First-principles data

Crystal, Symmetry, Functional, Result
N8Nb4Ta3V, No. 8, MACE-MPA-0 (machine-learned potential), volume 10.7 Å³/atom
Al4As3P, No. 215, PET-MAD-S 1.6+D3(BJ) (machine-learned potential), shear modulus (Hill average) 41.80 GPa; Young's modulus (Hill average) 105.2 GPa; highest zone-centre vibration of the computed cell 399.5 cm⁻¹; energy of mixing from AlP and AlAs in the F-43m structure 5.061 meV/atom; Poisson's ratio (Hill average) 0.258; Vickers hardness (empirical estimate) 6.311 GPa